Computed values

When the reaction O-[C10H23Si]* + Ru(EtCp)2 → O-Ru(EtCp)* + [C10H23Si]EtCp (Ru(EtCp)2 = bis(ethylcyclopentadienyl)ruthenium) at a full inhibitor layer of (dimethylamino)dimethyl(octyl)silane (bound by SiMe2(nOct)(NMe2) + H* → SiC10H23* + C2H7N; 2.8 per nm²), less one molecule per cell, on non-crystalline SiO₂ with 4.1 surface OH groups per square nanometer (1.45 nm² periodic slab, gas held at 10 Pa) is calculated with transition-state theory on HSE06-D3(BJ)//r²SCAN+rVV10 (remark: not checked against measurements; from a constrained structure, not a true saddle; one patch of a glass that a learned potential made; the final products' energy is unknown; the reference layer relaxed to a lower form; the slab has a lower form; with estimated vibrations), the log10(net TOF / s⁻¹) at 150 °C, without competing reactions is -63.6, the log10(net TOF / s⁻¹) at 250 °C, without competing reactions is -52.1 and the log10(net TOF / s⁻¹) at 350 °C, without competing reactions is -44.2.
We ran r²SCAN+rVV10 on the reaction O-H* + HfCpCl3 → O-Hf(C5H5)Cl2* + HCl (HfCpCl3 = trichloro(cyclopentadienyl)hafnium) at a full inhibitor layer of acetylacetone (enol) (bound by Hacac + OH* → C5H7O2* + H2O; 3.3 per nm²) on non-crystalline HfO₂ with 6.7 surface OH groups per square nanometer (1.19 nm² periodic slab model) (remark: a surface atom is drawn up, over an unknown barrier; an unconfirmed saddle; one patch of a glass that a learned potential made) and found that its atoms-in-molecules (AIM) charge of the reacting O atom at the transition state is -1.27 e, its atoms-in-molecules (AIM) charge of the reacting H atom at the transition state is 0.36 e, its atoms-in-molecules (AIM) charge of the reacting Hf atom at the transition state is 2.39 e and its atoms-in-molecules (AIM) charge of the reacting Cl atom at the transition state is -0.39 e.
When the reaction Hf(NMe2)4 → C8H23HfN4* + H* (by C-H scission; Hf(NMe2)4 = tetrakis(dimethylamido)hafnium) at a full inhibitor layer of CF3C2H4SH (bound by CF3C2H4SH → C3H4SF3* + ½ H2; 5.7 per nm²), less one molecule per cell, on Ru (0001), bare (1.57 nm² periodic slab, gas held at 10 Pa) is calculated with transition-state theory on optB88-vdW//r²SCAN+rVV10 (remark: not checked against measurements; an unconfirmed saddle; the reference layer relaxed to a lower form; with estimated vibrations), the activation energy for reaction out of the adsorbed state from the Arrhenius equation at 250 °C is 1.52 eV, the lg(k/s⁻¹) for the reaction starting from the adsorbed state, 250 °C is -6.0 and the log10 γ (γ = reaction probability per collision) at 250 °C is -18.9.
When bis(ethylcyclopentadienyl)manganese adsorbed on clean TiN(100) (1.16 nm² periodic slab, gas held at 10 Pa) is calculated with transition-state theory on r²SCAN+rVV10 (remark: not checked against measurements; crowded by its periodic images; the adsorbed molecule has a nearly broken bond; the gas's spin state is unsure), the log10 θ_eq of the intact molecule at 250 °C, neglecting reactions is -0.1.
We ran optB88-vdW//r²SCAN+rVV10 on (1-ethyl-1,4-cyclohexadiene)(ethylbenzene)ruthenium adsorbed on Cu (111), bare (1.48 nm² periodic slab model) (remark: not checked against measurements) and found that its energy of molecular adsorption, with negative values meaning bound is -1.11 eV.